crystal & symmetry & theory & result \\
\hline
Ga$_{5}$N$_{3}$As$_{2}$ & R3m & r2SCAN & volume 15.5 Å³/atom \\
Al$_{3}$PAsSb & Cm & r2SCAN & formation energy -0.49 eV/atom \\